| crystal | symmetry | case | method | result |
|---|---|---|---|---|
| wurtzite gallium mononitride | - | Al$_{\mathrm{Ga}}$–Li$_{\mathrm{Ga}}$, charge -1, spin 1/2, about C1 symmetry, nucleus: Ga with 4 N at 1.93 to 1.97 Å, 1.94 Å from the atom with the most spin | PBEsol on HSE06 geometries | quadrupole coupling eQVzz/h of ⁶⁹Ga 14.0 MHz; net spin on the atom (in its Voronoi cell) -0.002 electrons |
| beta-gallium sesquioxide | C2/m | Li$_{\mathrm{Ga}}$–N$_{\mathrm{O}}$, charge +1, spin 1, on the Ga site with 4 O at a mean 1.84 Å and the O site with 3 Ga at a mean 1.91 Å, about C1 symmetry, nucleus: Ga with 4 O at 1.80 to 1.99 Å, 2.74 Å from the atom with the most spin | r²SCAN on HSE06 geometries | quadrupole coupling eQVzz/h of ⁶⁹Ga 58.1 MHz; net spin on the atom (in its Voronoi cell) 0.028 electrons |
| θ-aluminum(III) oxide | C2/m | Ga$_{\mathrm{Al}}$–Mg$_{\mathrm{Al}}$, charge +1, spin 1, on the Al site with 4 O at a mean 1.77 Å and the Al site with 6 O at a mean 1.93 Å, about C1 symmetry, nucleus: Ga with 4 O at 1.81 to 1.85 Å, part of the defect, 4.24 Å from the atom with the most spin | HSE06 | quadrupole coupling eQVzz/h of ⁶⁹Ga 17.6 MHz; field-gradient asymmetry η 0.79; net spin on the atom (in its Voronoi cell) 0.000 electrons |